Calculated properties

Formula	Space group	Case	Theory	Remark	Result
cubic Y2O3	-	defect pair of a N substitutional on O and a F substitutional on O, charge -1, spin 1/2, about C1 symmetry, nucleus: F with 4 Y at 2.30 to 2.46 Å, part of the defect, 2.32 Å from the atom with the most spin	HSE06 hybrid DFT	this charge is never the stable one; in a test radical the isotropic part was over 25% off the all-electron value	Fermi contact hyperfine constant for ¹⁹F 222 MHz; anisotropic ¹⁹F hyperfine constant b (A∥ = a + 2b) 29.2 MHz
ordered Hf0.5Zr0.5O2	Pc	defect pair of a F substitutional on O and a F substitutional on O, polar orthorhombic phase, Hf and Zr in alternate (001) planes, charge -1, spin 1/2, on the O site with 1 Hf and 2 Zr at a mean 2.11 Å and the O site with 1 Hf and 2 Zr at a mean 2.11 Å, about C1 symmetry, nucleus: F with 1 Hf at 2.19 Å, 2 Zr at 2.20 to 2.34 Å and 1 O at 2.49 Å, part of the defect, 2.2 Å from the atom with the most spin	DD-PBE0 on HSE06 geometries	this charge is never the stable one	Fermi contact hyperfine constant for ¹⁹F 48.6 MHz; anisotropic ¹⁹F hyperfine constant b (A∥ = a + 2b) 31.8 MHz; spin density integrated over the atom's Voronoi cell 0.058 electrons